Simulation summary

- BaSi7P10 [P1, no. 1]: DFT (r2SCAN) powder d_eff 83.6 pm/V, max. d_SHG (all polarizations parallel) 161 pm/V, Miller coefficient 0.114 pm/V
- Zr3O3N2 [Cm]: DFT (r2SCAN) powder d_eff 6.06 pm/V, max. d_SHG (all polarizations parallel) 9.31 pm/V, Miller coefficient 0.070 pm/V